Calculated properties

Compound & System & Theory & Remark & Result \\
\hline
Fd-3m MgCu2(110) on P-4m2 InGaAs2(100) [zincblende (110)] & - & r2SCAN+rVV10 & - & shortest nearest-neighbor distance across the interface 2.45 angstrom; interfacial dipole shift -0.19 eV \\
Pnma PtSi(101) on Ia-3 La2O3(110) & - & r2SCAN+rVV10 with HSE06 band edges & this method failed a lab check: a barrier's change between two metals on one substrate & φ$_{Bn}$ 2.62 eV; φ$_{Bp}$ 2.29 eV \\
F$\bar{4}$3m AlSb(110)/F$\bar{4}$3m InP(110) heterojunction & - & r2SCAN+rVV10 & - & hole barrier from AlSb into InP 0.75 eV \\
I$\bar{4}$2d CuGaSe$_{2}$(110)/P$\bar{4}$m2 AlGaAs$_{2}$(112) [zincblende (110)] heterojunction, fit 2 & - & HSE & not checked against measurements & hole barrier from CuGaSe$_{2}$ into AlGaAs$_{2}$ -0.06 eV; electron barrier from AlGaAs$_{2}$ into CuGaSe$_{2}$ -0.45 eV \\
R$\bar{3}$m Sb(0001) contact to I$\bar{4}$2m Cu$_{2}$HgGeS$_{4}$(110) & - & r2SCAN+rVV10 with HSE06 band edges & this method failed a lab check: a barrier's change between two metals on one substrate & φ$_{Bn}$ 0.56 eV; φ$_{Bp}$ 0.52 eV \\
BaSi6 on 6H-SiC(000-1) & - & r²SCAN & - & specific interfacial energy 1.26 J m⁻² \\
Sn in place of Ge or Si at the interface of Si0.75Ge0.25 on Si(001) & 1.69×10¹⁴ per cm² & r²SCAN & the alloy is an ordered stand-in & energy with respect to the main interfacial site when replacing Si in the silicon interior 0.02 eV; energy change on moving the solute from the main interface site to a substitutional site in the 6th Si atomic layer 0.02 eV; energy at the substitutional site in the third Si atomic layer relative to the main interface site 0.00 eV; energy at the substitutional site in the second Si atomic layer relative to the main interface site 0.00 eV; relative energy when substituting for Si in the first Si atomic layer (main interface site = 0) 0.03 eV; energy on the Si site in the first atomic layer of Si$_{0.75}$Ge$_{0.25}$ relative to the main interface site 0.00 eV \\
P$\bar{4}$3m Cu$_{3}$VS$_{4}$(110)/Pnma YCrO$_{3}$(100) heterojunction & - & r2SCAN+rVV10 with HSE06 band edges & - & hole barrier from Cu$_{3}$VS$_{4}$ into YCrO$_{3}$ 1.20 eV; electron barrier from YCrO$_{3}$ into Cu$_{3}$VS$_{4}$ -1.23 eV \\
Os(0001)/BeAl$_{2}$O$_{4}$(100) stack & - & r2SCAN+rVV10 with HSE06 band edges & - & φ$_{Bn}$ 5.32 eV \\
Pm$\bar{3}$m LaMg(100) on an I4/mcm Co$_{2}$B(101) substrate & - & r2SCAN+rVV10 & - & work of separation per unit area 3.34 J m⁻²; shortest nearest-neighbor distance across the interface 2.60 angstrom; Φ(LaMg) − Φ(Co$_{2}$B) -2.00 eV \\
Si(100)/SrSi interface, with interfacial Bi & - & r²SCAN & - & specific interfacial energy 0.41 J m⁻² \\
P$\bar{4}$m2 AlInP$_{2}$(100) [zincblende (110)]/P4/nmm BaHBr(101) heterojunction & - & r2SCAN+rVV10 with HSE06 band edges & - & hole barrier from AlInP$_{2}$ into BaHBr 1.93 eV; electron barrier from BaHBr into AlInP$_{2}$ 0.04 eV \\